DFT results

Within harmonic transition-state theory on r²SCAN+rVV10//rev-vdW-DF2, *CH3NCH → *CH2NCH + *H on TaSi2(10-12) (Si-terminated) (remark: the same calculation in rev-vdW-DF2 missed its lab check on barriers) is found to have a log10 of the forward rate constant in s⁻¹ (200 °C) of 0.2, a log10 of the forward rate constant in s⁻¹ (300 °C) of 2.4 and a log10 of the forward rate constant in s⁻¹ (400 °C) of 4.0. Within r²SCAN+rVV10, a cluster of 4 Ru atoms on the bare NiAl(110) surface (energetically best mounded or standing shape) (remark: its magnetic state differs between methods) is found to have a shortest Ru-Ru distance within the cluster of 2.34 Å, a shortest distance to a surface Al atom of 2.39 Å, a net Bader charge on the cluster of -1.88 e, a net Hirshfeld spin moment on the cluster of 5.2 μB and an adhesion energy against the free cluster frozen in this shape (positive if bound) of 8.94 eV.